compound	space group	functional	remark	lowest zone-center optical phonon frequency (negative if imaginary) [cm^-1]
TaNiAl2	I-4m2, No. 119	EAM (force field)	doubtful: it relaxed to a cell whose proportions differ from the given one's by over 8%	126.5
ordered PtGe0.5Si0.5	P21/m, No. 11	MACE-MPA-0 (machine-learned potential)	-	29.91